## Heusler Ni2MgIn (Fm-3m)
LDA results
computed Eg: 0.00 eV

## MgZnO2 (P3m1), +1% biaxial strain in the (10-10) plane
PBE+D3 results
computed Eg: 1.80 eV
experiment: Mg0.5Zn0.5O (alloy): band gap 4.5 eV (film)

## orthorhombic Cd₃MgSe₄ (Amm2, No. 38), same cell size and shape as MgCd₃S₄
HSE06@PBE results
computed Eg: 2.08 eV

## ScZnAlO4 (R3m), -3% biaxial strain in the (0001) plane
HSE06+D3(BJ)-ATM results
computed Eg: 5.09 eV

## tetragonal CdO₂Sn (P4mm, No. 99)
LDA results
computed Eg: 0.49 eV

## monoclinic GeO₃Zn (C2/c, No. 15), +1.2% uniaxial strain parallel to [001]
mBJ results
computed Eg: 4.08 eV

## orthorhombic Ge₂SiSn (Pmm2, No. 25), biaxially strained by -3% in the (010) plane
r2SCAN0 results
remark: doubtful: the step to a band edge, which was taken from another method's bands, may not hold here
computed Eg: 0.83 eV

## zinc-blende InSb (F-43m), at 4 GPa
B3LYP results
computed Eg: 0.84 eV
experiment: InSb (sphalerite, F-43m) at ambient pressure: band gap 0.17 eV (300 K, direct)

## hexagonal S₂W (P6₃/mmc, No. 194), under biaxial strain of +1.6% in the (0001) plane, other dimensions fixed
PBEsol0 results
computed Eg: 2.06 eV
experiment: unstrained S2W (2H, P63/mmc): band gap 1.3 eV (indirect)

## monoclinic BeO₂Zn (C2/m, No. 12)
HSE06@PBE results
computed Eg: 4.04 eV

## BaCa2As2 (P-3m1)
GW (G₀W₀@PBE) results
computed Eg: 2.17 eV

## orthorhombic Ge₃O₈Sn (Cmmm, No. 65)
HSE06@PBE results
computed Eg: 3.00 eV

## BaSrRuHfO6 (F-43m)
PBE results
computed Eg: 0.00 eV

## Ti3ZrO8 (P-4m2), on the lattice of Hf3ZrO8
PBEsol results
computed Eg: 1.89 eV

## cubic perovskite CsI₃Sn
r2SCAN results
computed Eg: 0.51 eV

## rhombohedral AlIn₂O₆Sc (R3, No. 146), -1.5% uniaxial strain parallel to [0001]
PBEsol0 results
computed Eg: 4.85 eV